Computed values

Formula, Space group, Case, Theory, Theoretical band gap [eV]
SrCu2In5, C2/m, "(001) surface, 4.0 Å film", PBEsol, 0.00
AgAlCoTi(1 1 0) surface, P4mm, 16.1 Å film, HSE12s, 0.00
AlMoRh2(1 1 0) surface, P4/mmm, 6.0 Å film, r2SCAN+D3(BJ)+SOC, 0.00
Al3Hf2Ti(10-10) surface, P63/mmc, 9.2 Å film, HSE06, 0.00